When Na2TeF6 (space group P312) is calculated with LDA (remark: doubtful), the hole effective mass (harmonic mean over directions) is 2.412 m_e.
When K2LiAlP2 (space group Ibam, No. 72) is calculated with WC, the hole effective mass (harmonic mean over directions) is 1.947 m_e.
When CaBi2O6 (space group P-31m, No. 162) is calculated with HSE06, the hole effective mass (harmonic mean over directions) is 3.860 m_e.
We ran LAK on K3Ag3As2 (space group R-3m) and found that its hole effective mass (harmonic mean over directions) is 0.712 m_e.